Calculated properties

We ran DFT (r2SCAN) on F on C's site next to Mg on Si's site in 4H-SiC (space group P63mc) (4H polytype, charge +1, Cs symmetry, atom: the defect's Mg, with 3 C and 1 F as neighbours) (remark: may depend on the cell's size and k-points) and found that its largest principal self-force constant with all other atoms frozen is 16.1 eV/Å², its on-site force constant along the intermediate principal axis (all other atoms fixed) is 14.6 eV/Å² and its on-site force constant along the softest direction (all other atoms fixed) is 8.75 eV/Å².